Within r2SCAN+rVV10, amorphous Si50Ca27B14Y9 oxynitride with 39% N (remark: a learned potential made the glass) is found to have an average nearest-neighbor bond length of 2.015 Å and a per-atom formation energy of -2.377 eV/atom.